Calculated properties

the second transition state in the aqueous oxidation of the Ge-Ge bond of GeH2F-GeH3 (a cluster model of germanium) by peracetic acid, 3 further explicit waters, etchant at 1 mol/L, multistep oxidation; at this point: Ge-O forms, Ge-Ge breaks, O-O breaks and 2 H transfers / B3LYP-D4/C-PCM / Ge-Ge distance (bond to the leaving group) 2.561 Å / magnitude of the imaginary frequency 505 cm-1
wurtzite ZnO in P63mc, Au on Zn's site, charge -1, Au relaxed off the site, no free-carrier scattering, 1e20 defects/cm³, averaged over directions / HSE06 (partly with r2SCAN force constants) + T-matrix and Boltzmann transport (remark: the same calculation in r2SCAN missed its lab check on dopants that give free carriers; the defect's scattering is probably a little low) / lattice thermal conductivity at 200 K 35.6 W/(m K) / lattice thermal conductivity at 400 K 20.2 W/(m K) / lattice thermal conductivity at 600 K 14.0 W/(m K)
H at the Σ19 (116)[1-10] symmetric tilt grain boundary in bcc Mo, interstitial, 1.63 solute atoms per nm² / PBEsol + Landauer transport (remark: the same calculation in r2SCAN missed its lab check on pure metals' clean boundaries; may not be converged) / specific resistance added to the clean boundary's -0.010 fΩ m² / specific resistance 0.810 fΩ m² / mean electron reflection probability 50.7 % / Landauer conductance per area 0.6264 ×10¹⁵ S/m²
aqueous speciation reaction [WO<sub>2</sub>(OH)<sub>2</sub>(H<sub>2</sub>O)<sub>2</sub>] + H<sub>2</sub>O<sub>2</sub> = [WO(O<sub>2</sub>)(OH)<sub>2</sub>(H<sub>2</sub>O)<sub>2</sub>] + H<sub>2</sub>O, ligand, in any protonation state: peroxide / LC-ωPBE-D3(BJ)/SMD//B3LYP-D4 with no outer waters (remark: not checked against measurements, and ωB97M-V/SMD's mean absolute error on binding constants is 8.1 log units) / log10 of the equilibrium constant at 25 °C 2.0
the reaction Al(Me-amd)Cl* → Al(Me-amd)* + Cl* on Al/Ir-terminated IrAl(110), Me-amd: N,N'-dimethylacetamidinate / r2SCAN+rVV10//rev-vdW-DF2 (remark: this method puts whole depositions too far uphill) / reaction energy (each species adsorbed separately) 0.34 eV
breakdown of Ti(NH<sub>3</sub>)F<sub>3</sub> already adsorbed on N/Ti-terminated TiN(100) into TiF<sub>3</sub>* and NH<sub>3</sub>* / harmonic transition-state theory on RPBE//rev-vdW-DF2 / log10 of the forward rate constant in s⁻¹ (200 °C) 6.7 / log10 of the forward rate constant in s⁻¹ (300 °C) 8.0 / log10 of the forward rate constant in s⁻¹ (400 °C) 8.8 / log10 of the backward rate constant in s⁻¹ (300 °C, per site at unit coverages) 10.4
methylated amorphous SiO2 (a model of SiOCH), with 2.8 Si-CH3 and 1.4 OH per nm², (1-ethyl-1,4-cyclohexadiene)(ethylbenzene)ruthenium adsorbed on a full inhibitor layer of (dimethylamino)trimethylsilane (bound by SiMe3(NMe2) + H* → SiC3H9* + C2H7N; 0.7 per nm²), 1.45 nm² cell / transition-state theory on r2SCAN+rVV10 (remark: not checked against measurements; crowded by its periodic images; one patch of a glass that a learned potential made; the slab may have a lower form; with estimated vibrations) / Arrhenius activation energy of molecular desorption (250 °C) 0.68 eV / log10 of the prefactor of molecular desorption in s⁻¹ (250 °C) 19.1 / log10 of the rate constant of molecular desorption in s⁻¹ (150 °C) 11.0 / log10 of the rate constant of molecular desorption in s⁻¹ (250 °C) 12.5
silicon (Si) in Fd-3m, silicon recoil atom, PKA coordinated by 4 Si, 144-atom supercell, 0 K, recoil direction [0.33 0.32 1], 30° from the direction to a bonded neighbor, impact parameter 1.2 Å with the Si atom 2.0 Å ahead / r2SCAN molecular dynamics (remark: not checked against measurements; may be too low, as the damage wasn't relaxed; from the kinematics of one head-on collision with a free atom) / minimum Xe ion energy to give the threshold recoil (for any lasting damage) 40.8 eV / minimum electron energy to give the threshold recoil (for any lasting damage) 245 keV
gas-phase dissociative ionization e⁻ + AlMeEt → AlMe⁺ + C2H5 + 2 e⁻ / B2GP-PLYP-D3(BJ)//ωB97X-D3(BJ) (remark: not checked against measurements) / thermochemical threshold energy at 0 K 9.30 eV
silicon oxycarbide (amorphous, 9 at% C, 0 at% H, model formula Si<sub>42</sub>C<sub>10</sub>O<sub>64</sub>), one H2 molecule, single-cell bottleneck in a ring containing 7 silicon and 7 oxygen atoms, center-to-nearest-atom distance 2.3 Å in the pristine glass, closest approach 2.21 Å between H and O / r2SCAN on r2SCAN+rVV10 geometries (remark: not checked against measurements; the glass is a bond-switching model) / barrier to permeation (highest point of the easiest path through the glass, relative to the free gas) 0.30 eV / barrier to diffusion (highest point of the easiest path through the glass, relative to the lowest site) 0.35 eV
the gas-phase reaction GaMe2(CF3) → GaMe2 + CF3 / a collision-limit estimate on r2SCAN-D4//PBE0-D3(BJ) (remark: not checked against measurements) / log10 of an upper bound on the high-pressure rate constant in s⁻¹ (200 °C) -14.7 / log10 of an upper bound on the high-pressure rate constant in s⁻¹ (300 °C) -9.0 / log10 of an upper bound on the high-pressure rate constant in s⁻¹ (400 °C) -5.0
gas-phase dissociative electron attachment e⁻ + Hmmp → CH3OCHC(CH3)2OH + H⁻, parent molecule: 1-methoxy-2-methyl-2-propanol / B2GP-PLYP-D3(BJ)//ωB97X-D3(BJ) (remark: not checked against measurements) / thermochemical threshold energy at 0 K 3.49 eV
the gas-phase reaction Si(CH3)2(N(CH3)2)2 + Si(O)(OSiH3)3 → Si(CH2)(CH3)(N(CH3)2)2 + Si(OH)(OSiH3)3, second reactant: a molecular model of a non-bridging oxygen, which is an Si-O radical; surface modeled: silica / transition-state theory with Eckart tunneling on ωB97M-V//ωB97X-D3(BJ) (remark: not checked against measurements; overstated, as the saddle lies below the reactants) / log10 of the rate constant in cm³ molecule⁻¹ s⁻¹ (100 °C, high-pressure limit) -15.2 / log10 of the rate constant in cm³ molecule⁻¹ s⁻¹ (200 °C, high-pressure limit) -15.7 / log10 of the rate constant in cm³ molecule⁻¹ s⁻¹ (300 °C, high-pressure limit) -16.0 / log10 of the rate constant in cm³ molecule⁻¹ s⁻¹ (400 °C, high-pressure limit) -16.2
elementary step CO<sub>2</sub>* → CO* + O* on CO-precovered Rh(111) (6.0 CO/nm²), surface cell area 1.01 nm² / rev-vdW-DF2 (remark: not checked against measurements) / reaction energy (each species adsorbed separately) -0.29 eV
Si–O bond cleavage by HF in the low-k organosilicate cluster model Si(CH<sub>3</sub>)(OH)<sub>2</sub>-OH in aqueous solution, 3 extra explicit H2O, [etchant] = 1 M, associative pathway / ωB97M-V/SMD//B3LYP-D4 (remark: this method missed its lab check) / Gibbs energy of the reactant complex relative to the separated reactants (25 °C) 18.7 kJ/mol / Gibbs energy of the first transition state relative to the separated reactants (Si-F forms and H transfer, 25 °C) 73.7 kJ/mol / Gibbs energy of the first intermediate relative to the separated reactants (adduct, 25 °C) 67.6 kJ/mol / Gibbs energy of the second intermediate relative to the separated reactants (adduct, 25 °C) 30.6 kJ/mol / Gibbs energy of the third intermediate relative to the separated reactants (adduct, 25 °C) 27.8 kJ/mol / Gibbs energy of the product complex relative to the separated reactants (25 °C) -4.9 kJ/mol
β-molybdenum disilicide in P6<sub>2</sub>22, phosphorus in an interstitial position / HSE06 + a hydrogenic model with r2SCAN's band mass (remark: an unsure finite-size correction; a lower state may be missing; this method missed its lab check) / transition level above valence band (0/-1) 0.00 eV / transition level below conduction band (0/-1) 0.54 eV